First-principles data

Calculations on (001)-oriented polar orthorhombic HfO2 (space group Pca2_1) between short-circuited (110)-oriented molybdenum electrodes (8 cation planes thick, bcc Mo strained to fit the film, abrupt single-domain model, polarization counted from cubic fluorite, with 1/2 O added for each outermost cation at its top interface, polarized toward the top interface) with RPBE on r2SCAN+rVV10 geometries (remark: not checked against measurements) yield an out-of-plane electric field in the film (negative if it opposes the polarization) of -0.8 MV/cm.
With RPBE on r2SCAN+rVV10 geometries, we obtain for a zero-bias (short-circuit) capacitor with Pt(110) contacts on both sides of a P21/c HfO2(001) layer (8 cation planes thick, clamped to the polar phase's lattice, twofold axis a along the polar phase's long axis, fcc Pt strained to fit the film, abrupt single-domain model) (remark: not checked against measurements; the electrode is strained by up to 6.2%; an electrode reconstructed) an out-of-plane electric field in the film (magnitude) of 0.0 MV/cm.
Calculations on a shorted FeCAP made of (001)-oriented Pca21 Hf0.5Zr0.5O2 and (111)-oriented, titanium-terminated TiN electrodes (8 cation planes thick, ordered alloy, rock-salt TiN strained to fit the film, abrupt single-domain model, polarization counted from cubic fluorite, with 1 O removed for each outermost cation at its top interface, polarized away from the top interface) with LDA on r2SCAN+rVV10 geometries (remark: not checked against measurements; the film became distorted at an interface) yield an out-of-plane electric field in the film (negative if it opposes the polarization) of -3.3 MV/cm.
With self-consistent HSE06 on r2SCAN+rVV10 geometries, we obtain for a shorted capacitor of polar (Pca21) Hf0.5Zr0.5O2 (001) between NiO2-ended LaNiO3(001) electrodes (8 cation planes thick, ordered alloy, cubic perovskite LaNiO3 strained to fit the film, abrupt single-domain model, polarization counted from cubic fluorite) (remark: not checked against measurements; the electrode is strained by up to 6.2%; an electrode reconstructed; a band edge is near the Fermi level in r2SCAN+rVV10, so carriers may spill into the film; a hybrid is unreliable in the metal) an out-of-plane electric field in the film (negative if it opposes the polarization) of -1.5 MV/cm.
Calculations on the short-circuited VN(111)/wz-Ga0.67Sc0.33N(0001)/VN(111) heterostructure with each electrode terminated by its N plane (8 cation planes thick, ordered alloy with zigzag chains of the rarer cation, rock-salt VN strained to fit the film, abrupt single-domain model) with LDA on r2SCAN+rVV10 geometries (remark: not checked against measurements; an electrode reconstructed) yield an out-of-plane electric field in the film (negative if it opposes the polarization) of -1.8 MV/cm.
With LDA on r2SCAN+rVV10 geometries, we obtain for a shorted capacitor of wurtzite AlN (0001) between Ru(0001) electrodes (8 cation planes thick, hcp Ru strained to fit the film, abrupt single-domain model, with 1/3 H added for each outermost cation at its top interface, polarized toward the top interface) (remark: not checked against measurements) an out-of-plane electric field in the film (negative if it opposes the polarization) of 0.7 MV/cm.
With LDA on r2SCAN+rVV10 geometries, we obtain for (111)-oriented polar orthorhombic Hf0.5Zr0.5O2 (space group Pca2_1) between short-circuited (0001)-oriented ruthenium electrodes (6 cation planes thick, ordered alloy, hcp Ru strained to fit the film, abrupt single-domain model, polarization counted from cubic fluorite, with Zn in place of all the outermost cations and 1 O removed for each outermost cation at its top interface, polarized toward the top interface) (remark: not checked against measurements) an out-of-plane electric field in the film (negative if it opposes the polarization) of 4.9 MV/cm.
Calculations on a shorted capacitor of wurtzite AlN (0001) between Pt(111) electrodes (8 cation planes thick, fcc Pt strained to fit the film, abrupt single-domain model, with 1/3 H added for each outermost cation at its top interface, polarized toward the top interface) with LDA on r2SCAN+rVV10 geometries (remark: not checked against measurements; an electrode reconstructed) yield an out-of-plane electric field in the film (negative if it opposes the polarization) of -0.9 MV/cm.
With r2SCAN+rVV10, we obtain for a shorted capacitor of tetragonal (P4mm) KNbO3 (001) between Ir(001) electrodes (16 cation planes thick, ending in NbO2 below and KO above, fcc Ir strained to fit the film, abrupt single-domain model, polarized toward the top interface) (remark: not checked against measurements; sensitive to the k-mesh; a band edge is near the Fermi level in r2SCAN+rVV10, so carriers may spill into the film) an out-of-plane electric field in the film (negative if it opposes the polarization) of -0.8 MV/cm.
With TASK on r2SCAN+rVV10 geometries, we obtain for a shorted Hf0.5Zr0.5O2-based FeCAP (Pca21 phase, (001) orientation) with CoSi2(001) electrodes terminated by silicon (8 cation planes thick, ordered alloy, fluorite-type CoSi2 strained to fit the film, abrupt single-domain model, polarization counted from cubic fluorite, with 1/2 O removed and 1/2 F added for each outermost cation at its top interface, polarized toward the top interface) (remark: not checked against measurements; the electrode is strained by up to 5.1%) an out-of-plane electric field in the film (negative if it opposes the polarization) of 1.7 MV/cm.
Calculations on a short-circuited metal-ferroelectric-metal capacitor with (001)-oriented Pca21 Hf0.5Zr0.5O2 and RuAl(110) electrodes (10 cation planes thick, ordered alloy, CsCl-type RuAl strained to fit the film, abrupt single-domain model, polarization counted from cubic fluorite) with PBEsol on r2SCAN+rVV10 geometries (remark: not checked against measurements) yield an out-of-plane electric field in the film (negative if it opposes the polarization) of 0.2 MV/cm.
With PBEsol on r2SCAN+rVV10 geometries, we obtain for a shorted capacitor of polar (Pca21) Hf0.5Zr0.5O2 (111) between Rh(111) electrodes (6 cation planes thick, ordered alloy, fcc Rh strained to fit the film, abrupt single-domain model, polarization counted from cubic fluorite, with 1/2 O added and 1/2 H added for each outermost cation at its top interface, polarized away from the top interface) (remark: not checked against measurements) an out-of-plane electric field in the film (negative if it opposes the polarization) of -0.5 MV/cm.
Calculations on (001)-oriented polar orthorhombic Hf0.5Zr0.5O2 (space group Pca2_1) between short-circuited (110)-oriented molybdenum electrodes (8 cation planes thick, ordered alloy, bcc Mo strained to fit the film, abrupt single-domain model, polarization counted from cubic fluorite, with Pt in place of the metal of the electrode's first plane at its top interface, polarized toward the top interface) with RPBE on r2SCAN+rVV10 geometries (remark: not checked against measurements; an electrode reconstructed) yield an out-of-plane electric field in the film (negative if it opposes the polarization) of 7.5 MV/cm.
Calculations on a shorted capacitor of wurtzite Al0.75Y0.25N (0001) between Co(0001) electrodes (8 cation planes thick, ordered alloy with zigzag chains of the rarer cation, hcp Co strained to fit the film, abrupt single-domain model) with r2SCAN+rVV10 (remark: not checked against measurements) yield an out-of-plane electric field in the film (negative if it opposes the polarization) of 1.6 MV/cm.
With PBEsol on r2SCAN+rVV10 geometries, we obtain for the short-circuited TiN(111)/wz-Al0.67Sc0.33N(0001)/TiN(111) heterostructure with each electrode terminated by its Ti plane (8 cation planes thick, ordered alloy with zigzag chains of the rarer cation, rock-salt TiN strained to fit the film, abrupt single-domain model, with Al in place of all the outermost cations at its top interface, polarized toward the top interface) (remark: not checked against measurements; the electrode is strained by up to 5.6%) an out-of-plane electric field in the film (negative if it opposes the polarization) of 5.5 MV/cm.
Calculations on a shorted capacitor of wurtzite Al0.67Sc0.33N (0001) between W(110) electrodes (8 cation planes thick, ordered alloy with zigzag chains of the rarer cation, bcc W strained to fit the film, abrupt single-domain model, with 1 N added for each outermost cation at its top interface, polarized away from the top interface) with PBEsol on r2SCAN+rVV10 geometries (remark: not checked against measurements; an electrode reconstructed) yield an out-of-plane electric field in the film (negative if it opposes the polarization) of -5.6 MV/cm.